DFT results

1. NaVS2F2 in P21/m: r2SCAN formation energy -1.88 eV per atom
2. LiSnAsF6 in P3: r2SCAN+rVV10 mean Bader charge (Li) 0.92 e, mean Bader charge (Sn) 1.61 e, mean Bader charge (As) 2.07 e, mean Bader charge (F) -0.77 e